Calculated properties

According to LAK + Boltzmann transport, fcc Rh(111) with a single S adatom per supercell (100 Å² surface cell) (remark: the same calculation in r2SCAN missed its lab check) has a diffusivity of surface scattering, 1 - p (0 if perfectly specular) of 0.810, a surface-scattering contribution to the resistivity–thickness product per surface, thick-film limit of 4.19 μΩ cm nm, a diffuse-scattering cross-section of a single defect of 15.6 Å² and a Δ(ρt) relative to the clean surface, per defect per nm² of 0.81 μΩ cm nm.